Calculated properties

Calculations on gaseous AlF3 (name: aluminium trifluoride) with ωB97M-V without VV10//ωB97X-D3(BJ) yield a dipole moment of 0.01 D.

Calculations on N on Al's site in wurtzite AlN (P63mc) (net spin 0 μB at charge 0 and 1 μB at charge -1, in a metastable form at charge -1) with r2SCAN yield a mass-weighted displacement ΔQ between the charge states (0/-1) of 3.23 amu^½ Å and a largest displacement of an atom between the charge states (0/-1) of 0.52 Å.

With r2SCAN+rVV10, we obtain for w-AlN with Zn at 18.8% of the metal sites and charge-balancing vacancies at 6.25% of the N sites (fully relaxed, single Al39Zn9N45 SQS) (remark: this method missed its lab check) an electromechanical coupling kt² of 7.0 %.

Calculations on Hf-alloyed RP Sr4Ti3O10 (1 Ti → Hf per 2 f.u.) (stress-free, space group C2/m, the ideal Ruddlesden-Popper cell's axes a ≤ b, single domain at 0 K and fixed strain) with PBEsol (remark: the same calculation in r2SCAN+rVV10 missed its lab check) yield a mean static permittivity of 167, a static permittivity along a of 226, a static permittivity along b of 228 and a static permittivity along c of 47.7.

With HSE06 (relaxed in HSE06), we obtain for interstitial H in amorphous In-Zn-O with an In/Zn atomic ratio of 1/5 (realization no. 4 of the 150-atom cell, electron chemical potential at the CBM, atomic reference ½H2) (remark: a learned potential made the glass; the activation energy is too high, to judge by measurements) a lowest formation energy plus long-range migration barrier (charge +1) of 0.02 eV.

Calculations on an O atom (bonded to 2 In, 1 Ga and 1 Zn; 3.70 Å from the defect) at interstitial H (charge -1; as a hydroxyl; nearest metals Zn at 2.3 Å, In at 2.5 Å, Ga at 2.6 Å, In at 2.8 Å and In at 3.4 Å) in amorphous In-Ga-Zn oxide (In:Ga:Zn = 3:2:1) with LAK on r2SCAN geometries (remark: such values missed their lab check; a learned potential made the glass; it may ionize in a larger cell; metals trap two of the electrons, and in HSE06 such forms are almost never as stable as charge +1; the sign means little, as η is near 1) yield a quadrupole coupling C_Q of ¹⁷O of -2.32 MHz.

Calculations on one Ni atom on free-standing monolayer 1H-MoS2 with a 21.8° tilt boundary of pentagons and heptagons, with S-S bonds (at the transition state for passing through) with r2SCAN+rVV10 yield a distance from the sheet's mid-plane of 0.54 Å, a Bader charge of Ni of 0.34 e, a Hirshfeld moment of Ni of 0.44 μB, a net spin moment of 0 μB, a shortest Ni-S distance of 2.14 Å and a shortest Ni-Mo distance of 2.54 Å.

Calculations on V_O near the a-SiO2/a-InGaZnO4 interface, model 2 (0.5 Å into the amorphous InGaZnO4 from interface 2, total charge +2, reaction: H in the O vacancy + H on a nearby anion → the vacancy + H2) with HSE06 (remark: one path at one site in one model; an end point may not be fully relaxed; the path dips below its end; not checked against measurements) yield a reaction energy (final less initial state) of 0.04 eV.